[SOGGA] SnGe4S2Te3 (R3m), (11-20) surface, 6.1 Å film: ionization potential = 4.95 eV
[DFT-r2SCAN] Ac1 H1 O2 (100) (P21), t_film = 12.7 Å: ionization potential = 4.64 eV
[DFT (LDA)] Hf2S3Se (P-3m1), sheet, 1 layer: ionization potential = 6.24 eV
[LAK] Sb4SSeTe4 (Cm), sheet, 2 layers (remark: doubtful): ionization potential = 4.22 eV
[DFT (LDA)] Ba1 I1 O6 Rh1 (11-20) (P312), t_film = 5.2 Å: ionization potential = 5.57 eV
[DFT-r2SCAN] Ba1 F6 Si1 (110) (Fm-3m), t_film = 12.1 Å: ionization potential = 7.87 eV
[DFT-HSE06] B1 Rb1 S2 (11-20) (R-3c), t_film = 7.9 Å: ionization potential = 4.45 eV
[r2SCAN+D4] Ag3 Br1 I2 (100) (Imm2), t_film = 11.3 Å: ionization potential = 6.14 eV
[DFT-PBEsol] Cd1 Cs2 K2 P2 (11-20) (R-3m), t_film = 8.6 Å: ionization potential = 2.69 eV
[rVV10] Hg1 Po1 Se2 (C2/m), ultrathin sheet, 3-layer: ionization potential = 4.99 eV
[HISS] ordered CdS0.2Se0.8 (100) (I-4), t_film = 4.8 Å: ionization potential = 6.88 eV
[DFT-PBEsol] Ca1 Sn2 Te3, film with its surfaces parallel to the (001) planes, ~13 Å thick ({110} of the parent cubic lattice): ionization potential = 4.75 eV